Calculations on a neutral K vacancy in antifluorite K2O in Fm-3m (48-atom cell) with r²SCAN yield a mean radial displacement of the defect's first coordination shell (positive outward) of 0.231 Å and a maximum displacement of a host atom from its unrelaxed position of 0.258 Å.
With PBEsol, we obtain for a neutral As vacancy (V_As) (site 5 of 7) in Ga3B4As7 in No. 8 (supercell size: 42 atoms) a mean radial displacement of the defect's first coordination shell (positive outward) of -0.372 Å and a maximum displacement of a host atom from its unrelaxed position of 0.526 Å.
Calculations on a neutral O vacancy (V_O) (next to 1 Ga and 2 Ge) in α-Ga4GeO8 (supercell size: 26 atoms) with PBEsol yield a mean radial displacement of the defect's first coordination shell (positive outward) of -0.106 Å and a maximum displacement of a host atom from its unrelaxed position of 0.324 Å.
Calculations on a neutral Mg vacancy (V_Mg) in wurtzite MgTe (biaxial ε∥ = -0.5% on (0001), 36 atoms/cell) with PBE yield a mean radial displacement of the defect's first coordination shell (positive outward) of -0.085 Å and a maximum displacement of a host atom from its unrelaxed position of 0.132 Å.